Relaxed structures from a DFT study of interstitial H near the interface of Al2O3 on As-terminated GaAs(001)

They can include metastable forms and reference structures, such as a clean host or a free molecule. Learned potentials proposed many of the starting structures, and made any amorphous part.

A periodic cell (Al56As56Ga48H5O78, charge -1), relaxed in r2SCAN:
243
Lattice="11.3358 0 0 0 11.3358 0 -0.0883 -0.3394 31.3893" pbc="T T T"
As 9.886 3.67 0.134
As 1.696 1.123 0.189
As 3.79 3.727 0.335
As 1.077 6.546 0.263
As 7.471 7.216 0.319
As 10.26 10.161 0.458
H 0.053 5.513 0.662
As 4.892 10.134 0.726
As 6.565 0.584 0.914
Ga 8.495 5.341 1.541
Ga 0.034 2.315 1.599
Ga 11.229 8.231 1.643
Ga 2.725 5.371 1.721
Ga 5.434 2.686 1.781
Ga 2.867 11.159 1.814
Ga 5.894 8.179 1.886
Ga 8.566 10.861 2.01
As 1.334 3.874 3.132
As 7.095 3.958 3.079
As 9.884 6.738 3.113
As 4.229 6.803 3.098
As 1.438 9.579 3.098
As 9.918 1.139 3.234
As 4.207 1.194 3.332
As 7.134 9.54 3.463
Ga 11.298 5.323 4.539
Ga 5.646 5.366 4.518
Ga 8.489 2.57 4.595
Ga 2.826 8.192 4.564
Ga 0.026 10.994 4.561
Ga 2.736 2.577 4.667
Ga 8.564 8.068 4.712
Ga 5.649 11.06 4.695
As 4.237 3.975 6.011
As 9.891 3.962 6.039
As 1.407 6.743 5.974
As 4.209 9.604 6.041
As 9.965 9.582 6.035
As 1.378 1.08 6.051
As 7.1 1.139 6.05
As 7.044 6.711 6.056
Ga 5.642 2.544 7.431
Ga 11.292 2.502 7.441
Ga 2.816 5.367 7.438
Ga 0.022 8.153 7.429
Ga 5.641 8.184 7.437
Ga 8.514 11.007 7.433
Ga 8.466 5.325 7.479
Ga 2.804 11.014 7.471
As 4.24 1.114 8.859
As 9.897 1.087 8.886
As 1.393 3.921 8.851
As 7.048 3.918 8.894
As 4.226 6.78 8.875
As 9.906 6.766 8.853
As 1.399 9.567 8.878
As 7.075 9.596 8.852
Ga 2.813 2.514 10.282
Ga 8.465 2.496 10.298
Ga 11.297 5.329 10.266
Ga 5.646 5.367 10.286
Ga 2.81 8.175 10.31
Ga 8.485 8.169 10.274
Ga 5.67 11.037 10.268
Ga 11.303 10.967 10.282
As 1.395 1.052 11.666
As 7.085 1.08 11.742
As 4.23 3.959 11.697
As 9.843 3.959 11.703
As 1.381 6.721 11.704
As 7.084 6.754 11.722
As 4.242 9.627 11.68
As 9.866 9.573 11.726
Ga 11.249 2.458 13.001
Ga 5.684 2.577 13.093
Ga 11.255 8.095 13.102
Ga 5.68 8.231 13.069
Ga 2.832 11.02 13.127
Ga 2.795 5.325 13.152
Ga 8.445 5.341 13.23
Ga 8.485 10.987 13.202
As 1.35 3.78 14.428
As 1.375 9.506 14.448
As 9.944 1.1 14.534
As 4.256 1.2 14.477
As 4.283 6.825 14.492
As 7.028 9.553 14.614
As 7.03 3.9 14.676
As 9.898 6.739 14.664
Ga 11.217 5.043 15.901
Ga 2.821 8.19 15.91
Ga 0.107 10.987 15.895
Ga 5.65 11.143 15.904
Ga 2.788 2.502 15.979
Ga 5.477 5.319 16.014
Ga 8.523 2.436 16.075
Ga 8.528 8.235 16.12
As 1.91 6.073 17.004
As 9.578 10.152 17.146
As 3.69 10.208 17.156
As 1.843 0.623 17.391
As 3.69 4.35 17.431
As 7.026 1.031 17.546
As 10.115 3.593 17.497
As 7.037 6.691 17.503
H 5.928 2.117 17.716
H 1.428 6.303 18.421
Al 8.679 5.201 18.588
Al 10.013 9.836 19.418
Al 4.211 10.255 19.509
O 9.717 6.098 19.693
Al 6.364 7.384 19.72
O 10.871 8.32 19.957
O 5.036 8.723 20.021
O 5.282 0.279 20.103
O 8.378 10.118 20.115
O 8.159 4.325 20.15
O 2.204 7.476 20.243
O 2.543 10.298 20.189
Al 7.242 0.114 20.291
O 2.694 1.967 20.288
O 5.447 3.23 20.429
O 5.094 6.247 20.443
Al 1.159 9.059 20.402
O 0.035 10.641 20.427
Al 1.451 0.554 20.457
O 8.227 1.589 20.57
Al 4.41 1.777 20.596
O 0.23 1.944 20.629
O 0.328 4.611 20.639
Al 3.912 7.543 20.713
Al 7.216 3.057 20.817
O 2.813 4.662 20.815
Al 1.521 5.892 20.797
O 7.715 7.728 20.792
Al 9.86 4.743 20.929
Al 9.566 7.409 20.917
Al 1.504 3.246 20.972
Al 4.564 4.688 21.131
Al 9.954 1.643 21.302
Al 7.839 9.218 21.866
O 9.664 3.256 22.074
O 9.574 8.885 22.146
O 7.176 10.903 22.117
O 9.713 6.046 22.171
O 1.03 9.034 22.177
O 1.742 0.61 22.325
O 4.358 1.691 22.366
O 3.734 7.708 22.447
Al 10.898 10.105 22.402
O 10.099 0.38 22.505
O 1.303 6.347 22.518
O 6.983 2.897 22.595
O 4.825 4.545 22.844
O 1.457 3.423 22.918
O 4.121 10.24 22.944
Al 2.04 7.895 23.031
Al 3.375 0.381 23.071
O 6.645 8.508 23.165
Al 4.903 8.802 23.276
Al 5.428 2.585 23.45
Al 8.542 3.046 23.428
Al 1.323 1.782 23.633
Al 1.29 5.045 23.723
Al 7.484 0.202 23.753
Al 9.514 5.932 23.895
O 8.598 1.53 24.241
O 11.166 10.307 24.201
O 5.977 0.916 24.352
O 8.469 4.507 24.359
O 8.726 7.383 24.455
Al 10.01 0.386 24.561
O 2.713 1.094 24.555
O 11.247 1.784 24.629
Al 4.575 5.056 24.58
O 2.741 5.598 24.6
O 8.618 10.388 24.564
O 11.072 5.366 24.65
O 2.024 8.465 24.682
Al 6.698 7.664 24.825
O 4.928 3.323 24.931
O 4.891 8.249 24.948
O 6.253 5.931 25.017
Al 9.084 8.868 25.362
Al 0.736 9.493 25.415
Al 7.481 4.897 25.823
Al 3.438 9.006 25.833
Al 5.58 0.349 25.99
O 4.211 10.591 26.009
Al 2.803 0.543 26.299
O 7.53 8.49 26.267
O 10.691 8.722 26.308
Al 11.258 1.967 26.426
Al 2.713 6.011 26.404
O 1.869 10.319 26.401
O 10.263 0.472 26.509
O 4.135 5.019 26.495
Al 10.794 5.128 26.486
O 8.958 5.621 26.612
Al 4.729 3.375 26.708
O 4.482 1.541 26.813
O 1.659 1.954 26.767
O 6.966 0.028 26.903
O 10.546 3.469 26.949
O 6.566 3.8 26.917
O 1.11 5.595 26.959
O 3.144 7.664 26.971
Al 7.667 8.349 27.994
Al 11.077 8.661 28.148
Al 10.289 0.254 28.294
Al 8.806 5.631 28.398
Al 1.757 2.345 28.541
O 3.701 3.108 28.459
O 7.387 6.686 28.502
Al 6.929 0.098 28.622
O 10.526 5.494 28.646
O 9.353 8.564 28.612
O 2.676 0.753 28.708
Al 4.446 1.359 28.696
O 11.145 1.749 28.665
Al 6.82 3.533 28.686
O 1.018 7.597 28.694
O 0.177 10.313 28.689
Al 2.949 7.688 28.769
O 8.495 3.968 28.884
Al 1.023 5.717 28.927
O 5.142 -0.256 28.997
O 6.237 1.906 28.956
Al 10.525 3.512 28.957
O 2.886 5.868 29.044
O 8.743 -0.045 29.103
O 1.027 3.86 29.113
O 7.023 9.471 29.209
O 5.66 4.807 29.291
O 4.825 7.735 29.288
O 2.959 9.396 29.377
Al 3.913 4.49 29.621
Al 1.766 10.729 29.56
Al 4.795 9.504 29.722
Al 6.063 6.498 29.756
Al 8.706 9.648 30.01
H 6.854 0.418 30.845
H 8.697 2.288 31.377

A periodic cell (Al56As56Ga48H5O78, charge +1), relaxed in r2SCAN:
243
Lattice="11.3358 0 0 0 11.3358 0 -0.0883 -0.3394 31.3893" pbc="T T T"
H 8.779 2.701 0.047
As 9.907 3.734 0.124
As 7.476 7.3 0.237
As 3.672 3.526 0.28
As 1.127 6.554 0.292
As 0.866 0.403 0.383
As 6.667 0.608 0.466
As 10.307 10.052 0.635
H 0.082 5.542 0.695
As 4.882 10.23 0.743
Ga 5.501 2.527 1.622
Ga 8.587 5.384 1.583
Ga 11.276 2.463 1.737
Ga 2.765 5.288 1.678
Ga 0.089 8.152 1.837
Ga 5.88 8.298 1.897
Ga 2.796 11.053 1.909
Ga 8.433 11.094 1.996
As 7.06 3.959 2.97
As 4.275 6.774 3.03
As 1.372 3.894 3.17
As 9.905 6.763 3.165
As 4.18 1.21 3.262
As 9.908 1.169 3.288
As 1.491 9.527 3.279
As 7.182 9.604 3.438
Ga 5.673 5.354 4.488
Ga 8.442 2.625 4.588
Ga 11.302 5.311 4.592
Ga 2.918 8.106 4.634
Ga 0.016 11.001 4.636
Ga 2.768 2.565 4.684
Ga 8.554 8.106 4.737
Ga 5.619 11.071 4.655
As 7.072 1.154 6.015
As 4.257 3.985 5.996
As 9.878 3.957 6.046
As 1.429 6.715 5.999
As 7.048 6.709 6.035
As 4.249 9.595 6.048
As 1.397 1.089 6.065
As 9.96 9.586 6.065
Ga 5.646 2.551 7.438
Ga 0.04 8.152 7.449
Ga 8.495 11.031 7.436
Ga 11.296 2.503 7.459
Ga 2.835 5.346 7.467
Ga 8.469 5.339 7.488
Ga 5.666 8.178 7.457
Ga 2.82 11.002 7.48
As 4.252 1.113 8.852
As 9.895 1.091 8.881
As 1.4 3.914 8.858
As 7.055 3.924 8.888
As 4.239 6.779 8.876
As 9.917 6.767 8.852
As 1.415 9.566 8.88
As 7.086 9.601 8.854
Ga 2.822 2.504 10.291
Ga 8.47 2.504 10.306
Ga -0.029 5.329 10.278
Ga 5.656 5.367 10.296
Ga 2.823 8.172 10.322
Ga 8.501 8.174 10.282
Ga -0.028 10.968 10.284
Ga 5.677 11.039 10.277
As 1.401 1.049 11.664
As 7.094 1.082 11.74
As 4.239 3.956 11.691
As 9.852 3.96 11.702
As 1.392 6.721 11.704
As 7.096 6.756 11.717
As 4.251 9.628 11.679
As 9.879 9.574 11.725
Ga 11.258 2.458 13.004
Ga 5.692 2.577 13.096
Ga 11.267 8.095 13.106
Ga 5.691 8.231 13.07
Ga 2.84 11.019 13.133
Ga 2.806 5.322 13.155
Ga 8.454 5.342 13.234
Ga 8.496 10.989 13.205
As 1.361 3.778 14.425
As 1.385 9.505 14.448
As 9.956 1.099 14.532
As 4.264 1.201 14.476
As 4.295 6.822 14.485
As 7.04 9.552 14.608
As 7.04 3.899 14.672
As 9.909 6.738 14.659
Ga 11.228 5.042 15.899
Ga 2.832 8.184 15.906
Ga 0.115 10.982 15.897
Ga 5.661 11.142 15.899
Ga 2.8 2.504 15.984
Ga 5.487 5.318 16.012
Ga 8.536 2.436 16.074
Ga 8.537 8.23 16.117
As 1.918 6.074 16.998
As 3.703 10.202 17.143
As 9.582 10.151 17.14
As 1.854 0.618 17.391
As 3.7 4.354 17.429
As 7.038 1.03 17.541
As 10.13 3.589 17.494
As 7.047 6.689 17.493
H 5.941 2.116 17.715
H 1.436 6.314 18.414
Al 8.69 5.2 18.576
Al 10.036 9.833 19.406
Al 4.237 10.246 19.49
O 9.73 6.1 19.678
Al 6.388 7.38 19.715
O 10.895 8.32 19.961
O 5.06 8.718 20.02
O 5.305 0.271 20.09
O 8.177 4.323 20.145
O 8.408 10.125 20.123
O 2.231 7.484 20.235
O 2.573 10.299 20.177
Al 7.261 0.118 20.272
O 2.726 1.975 20.279
Al 1.476 0.557 20.409
O 5.468 3.229 20.429
Al 1.189 9.062 20.392
O 0.057 10.642 20.415
O 5.126 6.242 20.453
O 8.252 1.587 20.569
Al 4.441 1.772 20.583
O 0.256 1.949 20.612
O 0.349 4.62 20.621
Al 3.937 7.535 20.707
Al 7.236 3.053 20.813
O 2.835 4.676 20.809
Al 1.539 5.904 20.779
O 7.739 7.735 20.783
Al 1.53 3.258 20.931
Al 9.879 4.742 20.906
Al 9.584 7.408 20.904
Al 4.586 4.683 21.133
Al 9.981 1.644 21.285
Al 7.866 9.23 21.847
O 9.687 3.257 22.064
O 7.185 10.91 22.114
O 9.728 6.04 22.156
O 9.596 8.886 22.153
O 1.065 9.047 22.172
O 1.77 0.594 22.287
O 4.412 1.654 22.359
O 3.76 7.694 22.446
Al 10.929 10.098 22.382
O 10.148 0.385 22.504
O 1.317 6.364 22.506
O 6.994 2.881 22.598
O 1.481 3.429 22.884
O 4.838 4.513 22.854
Al 3.397 0.359 23.028
Al 2.067 7.907 23.027
O 4.129 10.209 23.002
O 6.685 8.501 23.163
Al 4.944 8.776 23.266
Al 8.559 3.049 23.409
Al 5.439 2.577 23.461
Al 1.351 1.784 23.561
Al 7.489 0.215 23.745
Al 1.305 5.045 23.683
Al 9.524 5.916 23.872
O 8.627 1.537 24.224
O 11.161 10.274 24.207
O 6.02 0.901 24.447
O 8.486 4.494 24.367
Al 10.031 0.394 24.496
O 2.74 1.113 24.502
O 8.753 7.369 24.454
O -0.039 1.777 24.592
Al 4.59 5.041 24.581
O 11.087 5.349 24.631
O 2.747 5.591 24.585
O 8.631 10.415 24.557
O 2.05 8.483 24.69
Al 6.753 7.642 24.809
O 4.934 8.205 24.942
O 4.924 3.301 24.95
O 6.278 5.912 25.022
Al 9.128 8.887 25.298
Al 0.762 9.511 25.435
Al 7.486 4.869 25.833
Al 3.504 8.965 25.798
O 4.241 10.559 25.999
Al 5.642 0.301 26.092
Al 2.855 0.528 26.188
O 7.588 8.531 26.239
O 10.687 8.75 26.336
Al -0.018 1.971 26.358
Al 10.797 5.115 26.445
Al 2.711 6.007 26.368
O 1.862 10.375 26.429
O 10.28 0.515 26.493
O 4.13 5.017 26.495
O 8.973 5.598 26.616
Al 4.705 3.356 26.719
O 1.699 1.88 26.803
O 4.456 1.488 26.864
O 10.601 3.454 26.951
O 6.541 3.804 26.958
O 1.106 5.6 26.954
O 3.136 7.66 26.964
O 6.955 -0.033 27.125
Al 7.719 8.444 27.957
Al 10.314 0.335 28.245
Al 11.048 8.638 28.151
O 3.673 3.132 28.419
Al 8.797 5.689 28.392
O 7.334 6.753 28.418
Al 1.756 2.381 28.541
O 11.197 1.773 28.729
Al 6.774 3.561 28.728
O 10.519 5.474 28.673
O 0.999 7.591 28.686
Al 2.892 7.696 28.745
O 9.393 8.309 28.732
O 0.084 10.318 28.682
Al 4.404 1.371 28.766
Al 6.87 0.092 28.872
Al 10.548 3.546 28.928
O 8.444 4.038 28.926
Al 1.015 5.724 28.891
O 5.062 -0.289 29.039
O 6.143 1.95 29.041
O 8.751 0.46 29.137
O 2.614 0.871 29.062
O 1.043 3.893 29.129
O 2.874 5.89 29.082
O 4.768 7.822 29.288
O 7.275 9.524 29.296
O 5.609 4.863 29.366
O 2.813 9.409 29.392
Al 1.659 10.756 29.531
Al 3.857 4.469 29.63
Al 6.019 6.58 29.633
Al 4.573 9.549 29.801
H 8.897 0.784 30.04
Al 8.613 8.838 30.387

A periodic cell (Al56As56Ga48H5O78, charge +1), relaxed in r2SCAN:
243
Lattice="11.3358 0 0 0 11.3358 0 -0.0883 -0.3394 31.3893" pbc="T T T"
As 7.491 7.28 0.204
As 3.611 3.508 0.256
As 1.119 6.548 0.272
As 0.867 0.391 0.354
H 0.051 5.5 0.519
As 10.333 10.008 0.59
As 4.824 10.167 0.773
As 6.551 0.591 0.93
Ga 8.652 5.218 1.415
Ga 11.176 2.484 1.604
Ga 5.359 2.679 1.744
Ga 2.694 5.262 1.68
Ga 0.063 8.091 1.84
Ga 5.889 8.226 1.887
Ga 2.732 11.033 1.913
Ga 8.575 10.947 2.09
As 7.069 3.972 2.98
As 4.254 6.728 3.019
As 1.31 3.84 3.14
As 9.855 6.677 3.107
As 4.119 1.177 3.292
As 9.944 1.164 3.292
As 1.455 9.488 3.282
As 7.161 9.537 3.459
Ga 5.658 5.331 4.499
Ga 8.421 2.578 4.579
Ga 11.275 5.279 4.564
Ga 2.899 8.071 4.623
Ga 2.704 2.548 4.695
Ga 8.549 8.023 4.727
Ga 0.004 10.972 4.653
Ga 5.6 11.04 4.671
As 7.056 1.121 6.019
As 9.857 3.925 6.035
As 4.229 3.954 5.991
As 1.406 6.68 5.985
As 4.227 9.558 6.047
As 1.374 1.057 6.088
As 7.028 6.674 6.052
As 9.937 9.538 6.053
Ga 5.623 2.525 7.435
Ga 0.026 8.119 7.443
Ga 8.48 10.988 7.433
Ga 11.269 2.479 7.464
Ga 2.813 5.319 7.462
Ga 8.456 5.3 7.492
Ga 5.651 8.152 7.464
Ga 2.808 10.973 7.489
As 4.239 1.085 8.856
As 9.874 1.058 8.881
As 1.381 3.888 8.859
As 7.037 3.892 8.889
As 9.903 6.737 8.851
As 4.22 6.751 8.875
As 1.397 9.535 8.88
As 7.071 9.573 8.86
Ga 2.807 2.481 10.292
Ga 8.454 2.475 10.307
Ga 5.642 5.342 10.295
Ga 11.294 5.306 10.28
Ga 2.809 8.147 10.324
Ga 8.491 8.147 10.284
Ga 11.295 10.943 10.285
Ga 5.667 11.016 10.284
As 1.389 1.026 11.665
As 7.082 1.059 11.746
As 4.226 3.933 11.692
As 9.838 3.935 11.701
As 1.38 6.698 11.707
As 7.084 6.732 11.717
As 4.239 9.604 11.681
As 9.867 9.552 11.727
Ga 11.249 2.44 13.006
Ga 5.683 2.559 13.1
Ga 11.259 8.076 13.109
Ga 5.683 8.211 13.071
Ga 2.832 10.999 13.134
Ga 2.797 5.303 13.158
Ga 8.446 5.321 13.235
Ga 8.488 10.97 13.21
As 1.352 3.761 14.428
As 9.95 1.083 14.536
As 4.256 1.183 14.479
As 4.288 6.805 14.487
As 1.378 9.487 14.45
As 7.033 9.534 14.611
As 7.032 3.882 14.677
As 9.901 6.719 14.66
Ga 11.224 5.029 15.904
Ga 2.826 8.168 15.909
Ga 0.111 10.968 15.899
Ga 5.654 11.124 15.903
Ga 2.793 2.49 15.986
Ga 5.482 5.304 16.017
Ga 8.535 2.425 16.079
Ga 8.533 8.215 16.119
As 1.914 6.063 17.003
As 9.579 10.136 17.14
As 3.696 10.188 17.15
As 1.849 0.607 17.393
As 3.694 4.34 17.433
As 7.037 1.018 17.541
As 10.124 3.583 17.502
As 7.043 6.681 17.495
H 5.94 2.103 17.717
H 1.44 6.312 18.42
Al 8.698 5.208 18.585
Al 10.052 9.844 19.408
Al 4.243 10.261 19.495
O 9.747 6.109 19.68
Al 6.398 7.394 19.713
O 10.913 8.332 19.965
O 5.071 8.736 20.027
O 5.305 0.292 20.083
O 8.424 10.15 20.119
O 8.184 4.345 20.156
O 2.239 7.5 20.245
O 2.583 10.317 20.189
Al 7.27 0.14 20.256
O 2.726 1.996 20.274
Al 1.481 0.576 20.419
O 5.476 3.249 20.427
Al 1.2 9.08 20.404
O 0.067 10.658 20.419
O 5.135 6.261 20.46
O 8.26 1.609 20.567
Al 4.442 1.793 20.573
O 0.262 1.969 20.623
O 0.362 4.642 20.641
Al 3.946 7.553 20.712
Al 7.244 3.073 20.816
O 2.845 4.696 20.825
Al 1.55 5.927 20.81
O 7.761 7.755 20.761
Al 1.538 3.277 20.945
Al 9.891 4.758 20.917
Al 9.601 7.419 20.905
Al 4.597 4.701 21.136
Al 9.986 1.664 21.294
Al 7.887 9.257 21.821
O 9.693 3.275 22.073
O 9.61 8.904 22.144
O 7.191 10.93 22.098
O 9.747 6.056 22.165
O 1.076 9.072 22.186
O 1.777 0.614 22.295
O 4.406 1.686 22.347
Al 10.934 10.118 22.393
O 10.159 0.406 22.512
O 1.338 6.395 22.536
O 3.774 7.724 22.452
O 7.001 2.91 22.599
O 1.494 3.451 22.902
O 4.853 4.531 22.857
Al 3.41 0.38 23.03
O 4.164 10.236 23.004
Al 2.086 7.947 23.052
O 6.72 8.511 23.127
Al 4.987 8.802 23.234
Al 5.435 2.614 23.442
Al 8.562 3.074 23.419
Al 1.358 1.803 23.577
Al 7.488 0.236 23.731
Al 1.328 5.067 23.709
Al 9.558 5.926 23.887
O 8.619 1.558 24.223
O 11.139 10.27 24.222
O 5.995 0.907 24.402
O 8.514 4.512 24.389
O 8.782 7.393 24.433
Al 10.026 0.419 24.512
O 2.752 1.127 24.504
O 8.63 10.438 24.537
O -0.033 1.787 24.608
Al 4.623 5.062 24.592
O 2.778 5.627 24.599
O 11.113 5.364 24.657
O 2.094 8.578 24.712
Al 6.822 7.649 24.772
O 4.935 3.314 24.947
O 5.004 8.22 24.911
O 6.314 5.929 25.019
Al 9.171 8.92 25.267
Al 0.777 9.578 25.471
Al 3.596 8.915 25.762
Al 7.52 4.897 25.861
Al 5.587 0.303 26.024
O 4.175 10.556 26.009
Al 2.816 0.574 26.204
O 7.628 8.559 26.207
O 10.703 8.764 26.34
Al -0.015 1.997 26.383
Al 2.738 6.004 26.389
O 10.258 0.546 26.499
O 4.167 5.032 26.5
Al 10.81 5.127 26.487
O 1.723 10.541 26.513
O 9.001 5.659 26.623
Al 4.733 3.365 26.715
O 1.724 1.985 26.776
O 4.462 1.492 26.854
O 6.934 -0.044 27.002
O 10.592 3.47 26.988
O 6.556 3.818 26.956
O 1.136 5.604 26.964
O 3.174 7.671 26.954
Al 7.733 8.456 27.919
Al 11.046 8.628 28.145
Al 10.308 0.368 28.252
O 3.713 3.145 28.417
Al 8.832 5.799 28.407
O 7.29 6.793 28.37
Al 1.775 2.404 28.528
Al 6.925 0.14 28.715
O -0.069 1.766 28.706
Al 6.788 3.614 28.735
O 10.559 5.494 28.669
O 1.028 7.617 28.672
Al 2.909 7.728 28.736
O 9.403 8.176 28.718
O 0.017 10.307 28.711
Al 4.432 1.391 28.755
O 8.41 4.178 28.931
Al 1.043 5.744 28.894
O 2.64 0.881 29.022
O 6.189 1.965 29.009
Al 10.582 3.571 29.012
O 5.141 -0.255 29.07
O 8.728 0.597 29.1
O 1.091 3.913 29.15
O 2.904 5.92 29.068
O 7.393 9.605 29.236
O 4.778 7.874 29.29
O 5.598 4.888 29.377
O 2.825 9.453 29.361
Al 1.64 10.78 29.47
Al 3.858 4.486 29.624
Al 6.016 6.607 29.61
Al 4.57 9.596 29.797
H 8.839 1.19 29.889
Al 8.633 8.8 30.359
H 6.836 0.382 30.86
As 9.574 3.091 31.365

A periodic cell (Al56As56Ga48H5O78, charge +1), relaxed in r2SCAN:
243
Lattice="11.3358 0 0 0 11.3358 0 -0.0883 -0.3394 31.3893" pbc="T T T"
H 0.436 1.437 0.134
As 9.62 3.51 0.11
As 0.957 0.018 0.276
As 3.597 3.561 0.299
As 1.151 6.59 0.278
As 7.524 7.336 0.333
H 0.093 5.517 0.485
As 10.206 9.942 0.56
As 4.857 10.168 0.709
As 6.543 0.629 0.906
Ga 8.549 5.336 1.464
Ga 2.728 5.349 1.705
Ga 5.368 2.729 1.755
Ga 0.035 8.056 1.856
Ga 5.894 8.224 1.909
Ga 10.988 2.907 1.951
Ga 2.843 11.011 1.992
Ga 8.542 11.012 2.087
As 7.055 4.003 3.038
As 4.243 6.79 3.086
As 9.827 6.714 3.18
As 4.143 1.232 3.325
As 9.935 1.189 3.335
As 1.368 3.999 3.273
As 1.427 9.511 3.283
As 7.14 9.594 3.474
Ga 5.645 5.369 4.54
Ga 8.394 2.608 4.63
Ga 11.262 5.389 4.675
Ga 2.868 8.112 4.664
Ga 0.011 11.007 4.689
Ga 5.606 11.076 4.711
Ga 2.714 2.577 4.755
Ga 8.533 8.098 4.758
As 4.227 3.996 6.041
As 1.368 1.092 6.127
As 7.043 1.158 6.073
As 9.845 3.961 6.074
As 7.022 6.723 6.078
As 1.401 6.754 6.075
As 4.21 9.602 6.073
As 9.931 9.589 6.092
Ga 11.256 2.518 7.499
Ga 5.615 2.566 7.482
Ga 8.442 5.344 7.52
Ga 2.807 5.356 7.512
Ga 0.007 8.181 7.504
Ga 5.637 8.189 7.486
Ga 2.805 11.01 7.526
Ga 8.475 11.029 7.473
As 4.232 1.121 8.892
As 9.868 1.095 8.916
As 1.371 3.92 8.893
As 7.032 3.933 8.923
As 4.217 6.789 8.909
As 9.889 6.773 8.884
As 1.392 9.584 8.924
As 7.06 9.606 8.885
Ga 2.797 2.512 10.322
Ga 8.446 2.511 10.336
Ga 11.282 5.339 10.306
Ga 5.635 5.378 10.325
Ga 8.473 8.178 10.311
Ga 5.659 11.046 10.309
Ga 11.286 10.982 10.32
Ga 2.801 8.18 10.353
As 1.382 1.058 11.694
As 4.219 3.963 11.713
As 9.83 3.967 11.726
As 1.373 6.725 11.728
As 7.075 6.762 11.745
As 4.232 9.634 11.705
As 9.858 9.578 11.746
As 7.074 1.087 11.767
Ga 11.24 2.468 13.024
Ga 5.673 2.585 13.116
Ga 11.248 8.1 13.124
Ga 5.67 8.237 13.092
Ga 2.789 5.328 13.176
Ga 2.823 11.025 13.155
Ga 8.479 10.992 13.225
Ga 8.436 5.347 13.256
As 1.349 3.781 14.441
As 9.942 1.103 14.543
As 4.248 1.207 14.493
As 4.277 6.826 14.504
As 1.371 9.505 14.462
As 7.025 9.554 14.622
As 7.024 3.902 14.689
As 9.897 6.74 14.674
Ga 11.217 5.044 15.909
Ga 2.817 8.188 15.924
Ga 0.101 10.985 15.902
Ga 5.65 11.146 15.906
Ga 2.786 2.509 16
Ga 5.474 5.321 16.025
Ga 8.524 2.437 16.082
Ga 8.528 8.233 16.123
As 1.902 6.076 17.012
As 3.695 10.204 17.146
As 9.566 10.158 17.137
As 1.841 0.615 17.396
As 3.687 4.359 17.442
As 7.031 1.029 17.543
As 10.127 3.582 17.495
As 7.047 6.687 17.49
H 5.933 2.114 17.723
H 1.407 6.302 18.426
Al 8.696 5.203 18.567
Al 10.046 9.829 19.394
Al 4.249 10.244 19.488
O 9.745 6.102 19.662
Al 6.405 7.379 19.71
O 10.912 8.317 19.937
O 5.077 8.717 20.008
O 5.313 0.271 20.079
O 8.185 4.33 20.132
O 8.417 10.118 20.106
O 2.732 1.977 20.239
O 2.247 7.484 20.215
O 2.581 10.297 20.16
Al 7.273 0.114 20.259
Al 1.483 0.558 20.371
O 5.48 3.231 20.401
O 5.141 6.24 20.439
Al 1.202 9.061 20.374
O 0.066 10.64 20.398
O 8.261 1.588 20.543
Al 4.445 1.778 20.552
O 0.263 1.949 20.581
O 0.362 4.618 20.595
Al 3.952 7.532 20.688
Al 7.247 3.054 20.786
O 2.848 4.674 20.786
Al 1.552 5.902 20.751
O 7.76 7.729 20.773
Al 1.54 3.255 20.904
Al 9.893 4.741 20.888
Al 9.606 7.407 20.891
Al 4.597 4.68 21.111
Al 9.989 1.647 21.258
Al 7.888 9.227 21.831
O 9.701 3.256 22.044
O 9.75 6.039 22.14
O 9.62 8.888 22.134
O 7.206 10.903 22.095
O 1.077 9.043 22.152
O 1.775 0.596 22.252
O 4.396 1.679 22.325
O 3.777 7.694 22.425
Al 10.949 10.114 22.359
O 10.148 0.393 22.479
O 1.335 6.357 22.48
O 7.012 2.893 22.568
O 4.847 4.503 22.832
O 1.491 3.421 22.852
Al 3.403 0.366 22.994
Al 2.083 7.9 22.996
O 4.147 10.22 22.951
O 6.698 8.502 23.141
Al 4.957 8.787 23.236
Al 5.45 2.589 23.415
Al 8.572 3.041 23.389
Al 1.345 1.777 23.528
Al 7.51 0.203 23.725
Al 1.324 5.034 23.652
Al 9.543 5.91 23.855
O 8.632 1.53 24.211
O 11.221 10.328 24.17
O 6.006 0.909 24.338
O 8.508 4.486 24.352
O 8.754 7.354 24.437
Al 10.046 0.394 24.49
O 2.732 1.106 24.475
O 8.66 10.393 24.537
O -0.037 1.796 24.569
Al 4.611 5.029 24.564
O 11.108 5.332 24.603
O 2.763 5.573 24.562
O 2.074 8.475 24.658
Al 6.753 7.63 24.782
O 4.98 3.297 24.932
O 4.946 8.206 24.909
O 6.293 5.901 25.006
Al 9.117 8.862 25.304
Al 0.787 9.51 25.382
Al 7.513 4.867 25.817
Al 3.515 8.949 25.773
O 4.235 10.56 25.937
Al 5.602 0.331 25.962
Al 2.845 0.52 26.158
O 7.573 8.48 26.238
Al -0.017 1.973 26.335
Al 2.726 5.988 26.344
O 10.727 8.716 26.252
Al 10.829 5.075 26.41
O 1.884 10.344 26.417
O 10.297 0.52 26.483
O 4.143 4.998 26.471
O 9.017 5.582 26.607
Al 4.746 3.356 26.704
O 4.456 1.488 26.812
O 1.694 1.848 26.81
O 6.982 0.025 26.893
O 1.122 5.585 26.939
O 3.183 7.631 26.932
O 10.637 3.441 26.962
O 6.572 3.817 26.955
Al 7.701 8.34 27.957
Al 11.102 8.638 28.061
Al 10.318 0.301 28.245
O 3.775 3.115 28.424
Al 8.857 5.606 28.385
O 7.439 6.678 28.496
Al 6.94 0.12 28.604
Al 1.71 2.326 28.554
O 1.045 7.595 28.648
O 9.393 8.562 28.589
O 0.17 10.303 28.602
Al 4.447 1.366 28.712
Al 6.831 3.537 28.721
O 10.556 5.478 28.731
Al 2.99 7.653 28.722
O 11.186 1.742 28.779
O 8.514 3.96 28.882
Al 1.048 5.711 28.865
O 5.151 -0.262 28.976
O 2.655 0.851 29.041
O 6.249 1.898 28.964
O 8.787 -0.029 29.087
Al 10.555 3.522 29.065
O 1.075 3.868 29.141
O 2.91 5.857 29.052
O 7.076 9.478 29.19
O 4.866 7.729 29.283
O 3.003 9.377 29.283
O 5.681 4.812 29.411
Al 1.784 10.65 29.38
Al 3.91 4.457 29.624
Al 6.126 6.521 29.748
Al 4.816 9.499 29.689
Al 8.769 9.68 29.914
H 6.852 0.437 30.844
